Computed values

C₂₈H₁₄Cl₂N₄ (P1̄) by r2SCAN+rVV10 shifted to the HSE06 gap => direct absorption onset at α = 10 μm⁻¹ 0.59 eV, absorption coefficient at 589 nm from direct transitions 26 per μm, η_max of an ideal 0.5 μm thick solar cell (direct transitions only) 6.1 %
RbBi (P21/c) by r2SCAN+rVV10 shifted to the HSE06 gap => direct absorption onset at α = 10 μm⁻¹ 1.56 eV
RbTiTe₂ (C2/c) by r2SCAN+rVV10 shifted to the HSE06 gap => direct absorption onset at α = 10 μm⁻¹ 2.87 eV
LiMnP2O7 (C2) by r2SCAN+U shifted to the HSE06 gap => direct absorption onset at α = 10 μm⁻¹ 4.17 eV
RbBa₂VF₈ (P2/m) by r2SCAN+U shifted to the HSE06 gap => direct absorption onset at α = 10 μm⁻¹ 8.73 eV
sodium metathioantimonite (C2/m) by r2SCAN shifted to the HSE06 gap => direct absorption onset at α = 10 μm⁻¹ 1.13 eV, absorption coefficient at 589 nm from direct transitions 34 per μm
NiAlF₅ (Immm) by r2SCAN+U shifted to the HSE06 gap => direct absorption onset at α = 10 μm⁻¹ 8.29 eV
SrAsSe₂F (P4/nmm) by r2SCAN+rVV10 shifted to the HSE06 gap => direct absorption onset at α = 10 μm⁻¹ 0.66 eV, absorption coefficient at 589 nm from direct transitions 65 per μm
RbCuBr₂F (P2₁/m) by r2SCAN+rVV10 shifted to the HSE06 gap => direct absorption onset at α = 10 μm⁻¹ 2.59 eV
C₁₂H₁₈Cl₂N₂O₂ (P1̄) by r2SCAN+rVV10 shifted to the HSE06 gap => direct absorption onset at α = 10 μm⁻¹ 5.29 eV
Tl₂UPuBr₈ (P2/m) by r2SCAN+U shifted to the HSE06 gap => direct absorption onset at α = 10 μm⁻¹ 4.73 eV
Bi₂Te₂Se (P2₁/m) by r2SCAN+rVV10 shifted to the HSE06 gap => direct absorption onset at α = 10 μm⁻¹ 1.29 eV
C₄₄H₃₂ (P1̄) by r2SCAN+rVV10 shifted to the HSE06 gap => direct absorption onset at α = 10 μm⁻¹ 1.71 eV
NpHBr₆ (C2/m) by r2SCAN+rVV10 shifted to the HSE06 gap => direct absorption onset at α = 10 μm⁻¹ 2.54 eV
Rb4OsN3 (P-1) by r2SCAN+rVV10 shifted to the HSE06 gap => direct absorption onset at α = 10 μm⁻¹ 3.92 eV
Li₂OsBr₆ (P3̄1m) by r2SCAN+rVV10 shifted to the HSE06 gap => direct absorption onset at α = 10 μm⁻¹ 2.42 eV